We ran r²SCAN on tetragonal RuNi15Fe4 in No. 123 and found that its electrons per atom (filled shells, Fe 3d) is 6.6, its band centre from the Fermi level (filled shells, Fe 3d) is -3.84 eV, its electrons per atom (filled shells, Ni 3d) is 8.8, its band centre from the Fermi level (filled shells, Ni 3d) is -2.52 eV, its electrons per atom (filled shells, Ru 4d) is 7.4 and its band centre from the Fermi level (filled shells, Ru 4d) is -3.42 eV.

When cubic PdMnRb2Br6 in No. 225 is calculated with r2SCAN+U+rVV10, the electrons per atom (filled shells, Rb 4p) is 6.0, the band centre from the valence band top (filled shells, Rb 4p) is -9.78 eV, the electrons per atom (filled shells, Mn 3d) is 5.2, the band centre from the valence band top (filled shells, Mn 3d) is -3.52 eV, the electrons per atom (filled shells, Pd 4d) is 8.8 and the band centre from the valence band top (filled shells, Pd 4d) is -2.17 eV.

We ran r²SCAN on tetragonal BiSnRh2Sr in No. 129 and found that its electrons per atom (filled shells, Bi 6s) is 1.7, its band centre from the Fermi level (filled shells, Bi 6s) is -11.63 eV, its electrons per atom (filled shells, Bi 6p) is 3.5 and its band centre from the Fermi level (filled shells, Bi 6p) is -3.55 eV.

When tetragonal NiHo4B14 in No. 128 is calculated with r²SCAN, the electrons per atom (filled shells, Ho 5d) is 2.0, the band centre from the Fermi level (filled shells, Ho 5d) is -3.98 eV, the electrons per atom (filled shells, Ni 3d) is 8.7, the band centre from the Fermi level (filled shells, Ni 3d) is -3.04 eV, the electrons per atom (filled shells, B 2p) is 2.5 and the band centre from the Fermi level (filled shells, B 2p) is -4.79 eV.

We ran r²SCAN on triclinic BiB3S6 in No. 1 and found that its electrons per atom (filled shells, Bi 6s) is 1.9, its band centre from the valence band top (filled shells, Bi 6s) is -10.60 eV, its electrons per atom (filled shells, Bi 6p) is 2.2, its electrons per atom (filled shells, B 2p) is 2.3, its electrons per atom (filled shells, S 3p) is 4.3 and its band centre from the valence band top (filled shells, S 3p) is -3.42 eV.

When monoclinic TiCuKSe2S in No. 11 is calculated with r²SCAN, the electrons per atom (filled shells, Se 4p) is 4.8, the band centre from the valence band top (filled shells, Se 4p) is -3.33 eV, the electrons per atom (filled shells, S 3p) is 4.8 and the band centre from the valence band top (filled shells, S 3p) is -3.46 eV.

We ran r²SCAN on hexagonal FeTa3Zr2 in No. 194 and found that its electrons per atom (filled shells, Zr 4d) is 3.0, its band centre from the Fermi level (filled shells, Zr 4d) is -1.44 eV, its electrons per atom (filled shells, Ta 5d) is 4.1, its band centre from the Fermi level (filled shells, Ta 5d) is -1.81 eV, its electrons per atom (filled shells, Fe 3d) is 6.8 and its band centre from the Fermi level (filled shells, Fe 3d) is -2.04 eV.

We ran r²SCAN on monoclinic GaIr2Ti8 in No. 12 and found that its electrons per atom (filled shells, Ga 4p) is 2.9 and its band centre from the Fermi level (filled shells, Ga 4p) is -2.72 eV.